Compound & Symmetry & Case & Theory & Shear modulus [GPa] & Modulus of elasticity in tension [GPa] \\
\hline
Pd$_{2}$CdZn & I4/mmm & ISPIN = 1 & r²SCAN & 44 & 118 \\